reaction Ti(N(CH3)2)3Cp(g) + Si2H6(g) → TiSi2(s) + CpH(g) + 3 CH3NCH2(g) + 4 H2(g); CCSD(T) with measured sublimation enthalpies and rev-vdW-DF2's formation energy of the solid; heat of reaction at 298 K (ΔH) 3.14 eV